Calculated properties

Calculations on C on O's site next to a vacancy of O in bixbyite In2O3 (Ia-3) (charge 0, C1 symmetry) with r²SCAN (remark: the defect has a further local mode, which wasn't calculated) yield an average distance between the defect C atom and 3 neighboring In atoms of 2.127 Å and a net integrated spin magnetization of 0 Bohr magnetons.